Calculations on the reaction of gaseous TiCl4 with 3 SiH2Cl2(g) to give solid TiSi, 2 SiCl2(g) and 6 HCl(g) with ωB97M(2) with measured sublimation enthalpies and rev-vdW-DF2's formation energy of the solid (remark: the same calculation in ωB97M-V missed its lab check) yield a reaction enthalpy at 298 K of 6.99 eV.
With r2SCAN, we obtain for a Zn atom (bonded to 3 O; to 4 O without the defect; 2.48 Å from the defect) at an O vacancy holding two H (charge +2; as one H on metal and a hydroxyl; the missing O was bonded to 1 In, 1 Ga and 1 Zn; nearest metals In at 2.0 Å, Ga at 2.0 Å, Zn at 2.5 Å, Zn at 2.9 Å and Ga at 2.9 Å) in amorphous InGaZnO4 (cooled at 3 K/ps) (remark: such values missed their lab check; a learned potential made the glass) a quadrupole coupling C_Q of ⁶⁷Zn of 58.8 MHz and a field-gradient asymmetry η of 0.27.